DFT results

trigonal ordered MoS₀.₇₅Se₀.₂₅Te (space group No. 156), (0001) plane strained biaxially by -1.6% by r²SCAN+rVV10 => length of lattice vector a 3.308 Å, lattice parameter c 27.02 Å, mass density 6.935 g/cm³, mean NN distance 2.569 Å, shortest S–neighbor distance in the first coordination shell 2.429 Å, longest S bond length in the first coordination shell 2.436 Å